Ga$_3$Se$_2$S in No. 12 / HSE06+D3 / ΔH$_f$: -0.67 eV atom⁻¹
BaCaPCl in R3m / r²SCAN / ΔH$_f$: -1.92 eV atom⁻¹
GaAlN2 in Pmn21 / r2SCAN+rVV10 / ΔH$_f$: -1.19 eV atom⁻¹
Li5Sc4ZrIr4AlSn5 in I-4 / r2SCANh / ΔH$_f$: -0.79 eV atom⁻¹
SrLa$_2$O$_6$ in No. 12 / r²SCAN / ΔH$_f$: -2.78 eV atom⁻¹
AcAs in No. 225 / r²SCAN / ΔH$_f$: -1.78 eV atom⁻¹
ZrScTe$_3$ in No. 160 / r²SCAN / ΔH$_f$: -1.18 eV atom⁻¹
Ti$_2$HgCaO$_6$ in No. 31 / r²SCAN / ΔH$_f$: -2.77 eV atom⁻¹
GaCdCs$_3$S$_4$ in No. 19 / HSE / ΔH$_f$: -1.16 eV atom⁻¹
Cs$_2$OTe$_2$ in No. 9 / r2SCAN+rVV10 / ΔH$_f$: -1.09 eV atom⁻¹
VO$_2$F in No. 63 / r2SCAN+rVV10 / ΔH$_f$: -2.63 eV atom⁻¹
InMg$_3$B$_2$ in No. 156 / r²SCAN / ΔH$_f$: -0.10 eV atom⁻¹
PdNi$_5$S$_4$ in No. 5 / r²SCAN / ΔH$_f$: -0.39 eV atom⁻¹
Au$_2$Ag$_3$Rb in No. 191 / r²SCAN / ΔH$_f$: -0.11 eV atom⁻¹
Al$_2$Ca$_3$O$_6$ in No. 139 / r2SCAN+rVV10 / ΔH$_f$: -3.31 eV atom⁻¹; vs observed: Al2Ca3O6 (Pa-3): formation enthalpy = -3600 kJ/mol (298 K)
W$_2$Se$_3$S in No. 187 / r2SCAN+rVV10 / ΔH$_f$: -0.68 eV atom⁻¹
Al$_3$GaAs$_4$ in No. 31 / r2SCAN+rVV10 / ΔH$_f$: -0.56 eV atom⁻¹
V$_2$TiC$_3$ in No. 71 / r²SCAN / ΔH$_f$: -0.68 eV atom⁻¹
Cu$_7$S$_3$Cl$_4$ in No. 156 / r²SCAN / ΔH$_f$: -0.48 eV atom⁻¹
Nb$_2$Ta$_4$Ca$_3$O$_{12}$ in No. 35 / r²SCAN / ΔH$_f$: -2.91 eV atom⁻¹
Nb$_6$GeSb in No. 200 / r²SCAN / ΔH$_f$: -0.33 eV atom⁻¹
MgAl3Si5 in P-43m / r²SCAN / ΔH$_f$: 0.18 eV atom⁻¹
AuZn$_2$AgO$_4$ in No. 12 / HSE / ΔH$_f$: -0.74 eV atom⁻¹
Rh$_3$Fe$_2$Mn in No. 164 / r²SCAN / ΔH$_f$: -0.33 eV atom⁻¹